Calculated properties

DFT (r2SCAN) run on amorphous InGaZnO4 of low density (5.24 g/cm³), O atom (bonded to 2 Ga and 1 Zn; to 1 In, 2 Ga and 1 Zn without the defect; 2.86 Å from the defect) at an O vacancy (charge +2; the missing O was bonded to 1 In, 1 Ga and 1 Zn; nearest metals Ga at 2.4 Å, In at 2.5 Å, Zn at 2.6 Å, Ga at 2.8 Å and Zn at 3.3 Å) (remark: not checked against measurements; a learned potential made the glass; without the cell's charged background, about 0.2 eV higher per unit of positive charge; with the core hole its sign may differ) finished: ΔE_B(O 1s, initial state) with respect to the pristine-film O average = 0.89 eV, initial-state ΔBE(O 1s) vs. the same atom without the defect = 0.18 eV
ωB97M-V/C-PCM//B3LYP-D4 run on Si–O bond cleavage in Si(OSiH3)2Cl-OSiH3 (a cluster model of SiO2) by F⁻ in aqueous solution, associative attack at 1 molar etchant, with 3 more water molecules included explicitly (remark: this method missed its lab check) finished: Gibbs free energy change for forming the intermediate adduct from the separated reactants at 25 °C = -7.9 kJ/mol, ΔG(separated reactants → product complex) at 25 °C = -6.8 kJ/mol
optB88-vdW//rev-vdW-DF2 run on step H2O* → OH* + H* on DMBD-precovered Ru(0001) (1.3 DMBD/nm²), 1.59 nm² cell, dmbd: 2,3-dimethylbutadiene (remark: the same calculation in rev-vdW-DF2 missed its lab check on clean surfaces' barriers; the clean surface's cell may differ in width) finished: change in transition-state energy from the clean surface, with both energies relative to the gas = -0.03 eV
PBEsol ΔSCF on r²SCAN geometries run on monoclinic zirconium dioxide in P21/c, Rh dopant on a Zr site (Rh_Zr), charge -3, atom: O with 2 Zr at 2.02 to 2.14 Å and 1 Rh at 2.09 Å, 2.1 Å from the defect (remark: such values missed their lab check) finished: O 1s XPS chemical shift vs. the equivalent site in the defect-free crystal = -0.65 eV, O 1s XPS chemical shift vs. the mean of all oxygen sites in the defect-free crystal = -0.88 eV
binary-encounter-Bethe (BEB) theory on G0W0 levels//ωB97X-D3(BJ) run on gaseous AsOF2, name: difluorooxoarsenic (remark: this method missed its lab check) finished: peak electron-impact total ionization cross section (TICS) = 6.78 Å²
r²SCAN with semicore states run on non-crystalline Ga-Zn oxide of metal composition Ga:Zn = 2:1, Zn atom (bonded to 4 O at 1.93 to 2.10 Å), quenched, defect-free, sample ID 7 (remark: such values missed their lab check; a learned potential made the glass) finished: ⁶⁷Zn quadrupolar coupling constant C_Q = -19.7 MHz
r²SCAN+rVV10 run on bare monoclinic-phase HfO2 (001) substrate, Si atom (bonded to 4 Cl, and to 2 O of the surface) of intact adsorbed SiCl4, surface concentration Γ = 0.95 nm⁻² (remark: the surface is metastable, as it has a lower form; at best metastable, as a reacted form is lower) finished: shortest Si-Cl bond distance = 2.15 angstrom, maximum bond distance r_max(Si–Cl) = 2.34 angstrom, minimum adsorbate–substrate bond length d(Si–O) = 1.79 angstrom, longest Si–O bond length to the surface = 1.81 angstrom, vertical distance above the highest heavy atom of the adsorbate-free surface = 1.2 angstrom
r²SCAN+rVV10 on rescaled rev-vdW-DF2 geometries run on one Sc-for-Si substitution 1.4 Å deep in NiSi2(111) with Si termination (remark: the same calculation in rev-vdW-DF2 missed its lab check on pure metals) finished: E_f(Sc_Si) with respect to solid Sc and Si = 0.32 eV, ΔE_seg (this site minus the equivalent site at 4.6 Å depth) = 0.74 eV
DFT (r2SCAN) run on amorphous In-Ga-Zn oxide (In:Ga:Zn = 3:1:1), In atom (bonded to 6 O; 3.80 Å from the defect) at interstitial H (charge -1; as a hydroxyl; nearest metals Zn at 2.5 Å, Ga at 2.7 Å, In at 2.7 Å, Zn at 2.7 Å and In at 2.9 Å) (remark: not checked against measurements; a learned potential made the glass; it may ionize in a larger cell; metals trap two of the electrons, and in HSE06 such forms are almost never as stable as charge +1; without the cell's charged background, about 0.2 eV higher per unit of positive charge; with the core hole its sign may differ) finished: ΔE_B(In 1s, initial state) with respect to the pristine-film In average = -0.36 eV, initial-state ΔBE(In 1s) vs. the same atom without the defect = -0.05 eV
RPBE run on single Co adatom on the Al(111) surface whose outermost layer is one-quarter Ta (remark: the same calculation in r2SCAN+rVV10 missed its lab check on metal adatoms; the adatom is metastable, as it's lower once it enters or rearranges the surface; functionals disagree on its spin; the added element's arrangement is assumed) finished: adatom adsorption energy, E_ads = E(slab+atom) − E(slab) − E(atom) = -3.182 eV
r²SCAN ΔSCF on HSE06 geometries run on (0001) Al0.25Ga0.75N capped with Al2O3, O atom (bonded to 3 Al at 1.83 to 2.03 Å; 1.4 Å from the defect's centre; 2.4 Å into the amorphous Al2O3 from the interface at the N face (000-1) of Al0.25Ga0.75N) at an O vacancy (charge +2; 1.7 Å into the amorphous Al2O3 from the interface at the N face (000-1) of Al0.25Ga0.75N) in a stack (remark: atoms' shifts narrowly missed their lab check; one small model of the interface; the glass has partly ordered; includes a wider rearrangement of the stack) finished: O 1s core-level shift with respect to the mean binding energy in the interior of a-Al2O3 without the defect = 1.26 eV
hybrid DFT (HSE06) run on O vacancy near the interface of Hf0.5Zr0.5O2/SiO2 on Si(001), 0.1 Å on the Hf0.5Zr0.5O2 side of interface 2, the first interface of SiO2 with Hf0.5Zr0.5O2 (remark: one site in one model; the defect moves or rebonds away from this site; includes a wider rearrangement of the stack; a lower state of another sort isn't counted; a lower structure may be missing; this method missed its lab check) finished: defect level (+2/0) above E_V of silicon = 0.78 eV
r²SCAN+rVV10//rev-vdW-DF2 run on reaction Pt(CH2CHCH2)2* → Pt(CH2CHCH2)(CH2CHCH)* + H* on Si-terminated PtSi(011) (axes b < a < c) precovered with 3.8 CH2CHCH2 per nm², 1.58 nm² of surface per periodic cell (remark: the same calculation in rev-vdW-DF2 missed its lab check on clean surfaces' barriers; the layer rearranges into a higher form than its reference, and a lower one may exist; any barrier to entering the layer is left out) finished: TS energy vs. gas-phase reactant = -0.77 eV
r²SCAN+rVV10 run on amorphous SiO2 with a surface OH density of 4.1 nm⁻², band of the Si-O stretch of OH bonded to Si (mixed with the bend of OH bonded to Si; the lower in wavenumber of 2 such; one mode per cell) at the reacting site after the step O-H* + Si(nPr)Cl3 → O-Si(nPr)Cl2* + HCl, cell covering 1.5 square nanometres (remark: one small patch, and a learned potential made the glass; the product may have lower forms) finished: bond length averaged over the stretching bonds = 1.627 angstrom, bond-parallel Cartesian force constant k_∥ between the two bonded atoms = 26.4 eV/Å², participation of the named motion in the band = 35 %
rev-vdW-DF2 run on C2H4 on Al/Rh-terminated RhAl(110) in the presence of preadsorbed AlCl (5.9 × 10¹⁴ cm⁻²), 1.01 nm² of surface per periodic cell (remark: this method missed its lab check on clean surfaces) finished: adsorption energy, with more negative values meaning stronger binding = -0.59 eV, ΔE_ads relative to the clean surface (positive = weaker adsorption) = 0.51 eV
DD-r²SCAN run on 4H-silicon carbide, H interstitial adjacent to a P dopant on a C site (H_i–P_C), quasi-cubic (k) C site, total magnetic moment 1 μB for q = +1 and 0 μB for q = 0, metastable configuration for q = +1 (remark: one charge is never the lowest (negative U); such barriers missed their lab check, and real ones can be far lower) finished: classical electron trapping barrier from configuration-coordinate potential energy curves, defect charge +1 before capture = 1.57 eV, Marcus barrier for electron capture in charge state +1 = 2.35 eV, height of the crossing point above the initial-state minimum in the configuration coordinate diagram, hole capture at q = 0 = 0.01 eV, hole capture barrier from Marcus theory (initial charge state 0) = 0.00 eV
HISS + one-dimensional multiphonon theory with HSE06 coupling run on alpha-aluminum oxide in R-3c, Ni dopant on an Al site (Ni_Al), total magnetization (μB): 0 for q = +1, 1 for q = 0 (remark: the carrier changes its orbital on the way; other routes probably dominate; such values missed their lab check badly, and real capture can be far faster) finished: hole capture cross-section σ_p at 300 K via direct multiphonon emission, defect charge q = 0 before capture = 7.7e-18 cm²
DFT (r2SCAN) run on zincblende Si0.5Ge0.5, vacant Si site adjacent to a P dopant on a Ge site (Va_Si–P_Ge), atomically ordered alloy, C_3v-symmetric defect with q = +1 finished: ⟨d(P–Si)⟩ (defect P, 3 neighbors, 64-site cell, 1 k-point) = 2.307 angstrom, net spin magnetic moment = 0 μ_B
PBEsol on r²SCAN geometries run on Au on Ti's site in amorphous Ru50Ti50, mean over sites (remark: not checked against measurements; a learned potential made the glass; only 1 site gave a value) finished: substitution energy with bulk Au and bulk Ti as reference states = 0.85 eV
r²SCAN+rVV10 run on bilayer of WSiGeN4 (N-Si-N-W-N-Ge-N from the bottom) on WSiGeN4 (N-Ge-N-W-N-Si-N from the bottom) in AbBcBbA BcCaCcB stacking, stacking listed bottom to top, anions in uppercase (remark: not checked against measurements) finished: interlayer distance between facing atomic planes = 2.998 angstrom, electrostatic potential jump from the vacuum below to the vacuum above = 157.6 mV, ω_shear (rigid layers) = 15.2 cm⁻¹, layer-breathing mode (LBM) frequency for rigid layers = 26.3 cm⁻¹, ΔV (electrostatic potential averaged over atomic sites, top layer − bottom layer) = 153.5 mV, 2D electron density lost by the bottom layer to the top layer = -3.21 ×10¹² cm⁻²
rev-vdW-DF2//r²SCAN+rVV10 run on fluorinated (-111) facet of m-ZrO2 carrying 18.0 F per square nanometre, reaction Zr(CF3COO)2* + 2 F* → Zr vacancy + ZrF2(CF3COO)2(g) at a top Zr atom (originally bonded to 6 F; already out on the surface, 6.4 Å from its lattice site), rebuilt surface, 1.33 nm² simulation cell (remark: not checked against measurements; the surface has many rebuilt forms, and lower ones may exist; the surface is metastable, as it has a lower form) finished: etch product desorption energy = 2.95 eV
r²SCAN+rVV10//rev-vdW-DF2 run on WCl5* dissociation to WCl4* + Cl* on the (112) face of Si-terminated tetragonal WSi2 carrying 4.8 CH3 per nm², 1.24 nm² of surface per periodic cell (remark: the same calculation in rev-vdW-DF2 missed its lab check on clean surfaces' barriers; an adsorbed state may be short-lived; the surface itself rearranges; the layer rearranges into a higher form than its reference, and a lower one may exist; getting through the layer probably has a higher barrier) finished: energy barrier for the surface reaction from the adsorbed initial state = 0.97 eV
r²SCAN+rVV10 run on sulfur vacancy with an added fluorine atom near the interface of amorphous HfO2 deposited on monolayer MoS2, 1.5 Å from interface 1 in monolayer MoS2 (remark: one site in one model; not checked against measurements) finished: binding energy of F relative to a free F atom (positive if bound), charge state 0 before and after binding = 4.53 eV, binding energy of F relative to a free F atom (positive if bound), charge state -2 before and after binding = 3.66 eV, energy to remove the bound F as a free atom, with E_F at the VBM of monolayer MoS2 = 5.69 eV, atomic F binding energy (positive if bound), E_F at mid-gap of single-layer MoS2 = 4.83 eV
ωB97X-D3(BJ) run on vapor-phase conversion of SiH2I2 and SiF4 into SiHFI2 and SiHF3 by exchange of ligands finished: distance between the newly bonded Si and F atoms in the first product = 1.59 angstrom, MBO of the newly formed Si–F bond in product 1 = 1.15, net atomic charge of Si in the first product by Hirshfeld partitioning = 0.33 e, distance between the newly bonded Si and H atoms in the second product = 1.46 angstrom, Mayer bond order of the second product's new silicon–hydrogen bond = 0.97, Hirshfeld charge on Si in the second product = 0.61 e
DFT (r2SCAN) run on zincblende gallium arsenide, Cl diffusing interstitially, path: the lowest for long-range travel, charge -1 finished: activation energy for migration = 0.82 eV
DFT (PBEsol) run on vacancy-compensated Al-doped ZrO2 (monoclinic, P21/c) with 12.5% Al on cation sites and 3.12% vacancies on O sites, in-plane lattice fixed to the polar phase's (001) plane at -2% biaxial strain, most stable orientation of this phase, one Zr28Al4O62 special quasirandom structure (remark: not checked against measurements) finished: one third of the trace of the static dielectric tensor at fixed strain = 21.3, out-of-plane static permittivity at fixed strain, long axis along the film normal and twofold axis in plane = 16.8, one third of the trace of the optical dielectric tensor = 5.13, minimum principal value of the static relative permittivity tensor at fixed strain = 16.6, second-largest principal static permittivity at constant strain = 20.3, largest principal static relative permittivity ε^S = 27.0
PBEsol on HSE06 geometries run on wurtzite aluminum nitride in P63mc, Zn dopant on an Al site adjacent to a Ti dopant on an Al site (Zn_Al–Ti_Al), charge -1, spin 1/2, about Cs symmetry, nucleus: Al with 4 N at 1.87 to 1.91 Å, 3.19 Å from the atom with the most spin, mean of 2 alike finished: e²qQ/h of ²⁷Al = -2.70 MHz, atomic spin population (Voronoi partitioning) = 0.011 electrons
DD-r²SCAN run on hexagonal lanthana, vacant O site adjacent to an Y dopant on a La site (Va_O–Y_La), most favourable atomic arrangement for each defect charge (remark: the supercell may bias an open shell's anisotropy; not checked against measurements) finished: lowest principal value of the defect elastic dipole, q = +1, Fermi energy at the valence-band maximum (expansion positive) = -2.6 eV, elastic dipole tensor, middle principal component, q = +1, E_F at VBM, positive if the defect expands the lattice = -1.7 eV, highest principal component of the elastic dipole tensor, P_max (charge state +1, Fermi level at the valence band maximum, positive for expansion of the host) = -1.3 eV
r²SCAN+rVV10 run on In-doped layered hexagonal GaN (8.33% of cation sites, layers held flat), Ga44In4N48 SQS supercell, one configuration, coherent with wurtzite (0001) at +1% biaxial strain (remark: not checked against measurements) finished: total energy difference with respect to the wurtzite-phase film = 518.3 meV per formula unit
HISS run on single Si vacancy in the near-interface region of SiO2 on (111)-oriented Si, Si region, 7.8 Å from interface no. 2, 4 Si in the site's first coordination shell, ε_F at the Si valence band top, atoms exchanged with elemental Si (remark: one site in one model; a nearby site is lower; a lower state of another sort isn't counted; not checked against measurements) finished: ΔE_f, charge state 0 = 4.64 eV, ΔE_f, charge state -1 = 5.62 eV
r²SCAN+rVV10 run on clean (10-10) surface of InN, reaction H2O(g) → OH* + H* (dissociative adsorption; OH goes to the In atom and H to the N atom) at two top atoms that face each other across a trough (bare In and bare N), cell cross-section 1.61 nm² parallel to the surface finished: length of the newly formed O-In bond in the product = 2.05 angstrom, length of the newly formed H-N bond in the product = 1.03 angstrom
PBEsol ΔSCF on HSE06 geometries run on amorphous SiO2 on amorphous InGaZnO4 (model 2), In atom (bonded to 5 O at 2.05 to 2.16 Å; 3.0 Å from the defect's centre; 1.3 Å into the amorphous InGaZnO4 from the interface) at an O vacancy with added H (charge +1; 0.1 Å into the amorphous SiO2 from the interface) in a stack (remark: atoms' shifts narrowly missed their lab check; one small model of the interface; includes a wider rearrangement of the stack) finished: In 3d core-level shift with respect to the mean binding energy in the interior of a-InGaZnO4 without the defect = 0.53 eV, initial-state contribution to the In 3d core-level shift relative to the mean line position inside defect-free amorphous InGaZnO4 = 0.38 eV, final-state contribution to the In 3d core-level shift relative to the mean line inside defect-free amorphous InGaZnO4 = 0.15 eV